First-principles data

Task: estimate the LDA result for a (001) slab of bridgmanite (magnesium metasilicate) (Pnma) (7.1 Å film).
Answer: surface energy 1.79 J m-2

Task: estimate the PBE result for the (110) surface of zinc-blende CdS (F-43m) (4.2 Å film).
Answer: surface energy 0.28 J m-2

Task: estimate the PBE result for a (101) slab of theta-Al2Cu (7.6 Å film).
Answer: surface energy 1.10 J m-2

Task: estimate the MACE-MPA-0 (machine-learned potential) result for a (001) slab of α-cristobalite-like carbon dioxide (9.9 Å film).
Answer: surface energy -0.41 J m-2

Q: What does PBE give for a (110) slab of tetragonal Al1 Cu1 (P4/mmm) (18.0 Å film) (remark: doubtful: it includes the strain energy of another functional's geometry)?
A: The surface energy is 0.95 J m-2.

Task: estimate the PBE result for a (001) slab of monoclinic tricobalt tetraselenide (C2/m) (5.4 Å film).
Answer: surface energy 0.69 J m-2

Q: What does MACE-MPA-0 (machine-learned potential) give for a (010) slab of orthorhombic rubidium aluminate (Pna21) (11.9 Å film)?
A: The surface energy is 1.06 J m-2.

Task: estimate the PET-OMAD-S (machine-learned potential) result for the (001) surface of NbPS (Immm) (6.0 Å film).
Answer: surface energy 1.47 J m-2